DFT (r2SCAN) run on Ru2Ge3 (#60) finished: shear modulus = 105 GPa, elastic modulus (E) = 264 GPa
DFT (r2SCAN) run on Eu2B2O5 (#2) finished: crystallographic density Dx = 5.42 g/cm³, E_hull (compound itself excluded from the hull) = 29 meV/atom, atomization energy per atom = 6.40 eV/atom
DFT (r2SCAN) run on Mn2Pt5Ga (Pbam) finished: heat of formation = -0.66 eV/atom
DFT (r2SCAN) run on Ho2ScHfRe4Os4 (#156) finished: B0 = 244 GPa